First-principles data

With r2SCAN on r2SCAN+rVV10 geometries, we obtain for a Zr atom (bonded to 4 N, and to 2 Si of the surface) of intact adsorbed Zr(NMe2)4 on bare Si(100) slab with p(2×2) dimer buckling (adsorbate coverage of 0.85 per nm²) a Bader charge of Zr (ground state) of 2.23 e.

Calculations on the reaction of ScBr3 with CH3OH to form Sc(CH3O)Br2 and HBr in the gas phase with PW6B95-D3(BJ)//ωB97X-D3(BJ) (remark: the same calculation in ωB97M-V missed its lab check on transition metals' reaction enthalpies) yield a reaction enthalpy at 298 K of 9.5 kJ/mol.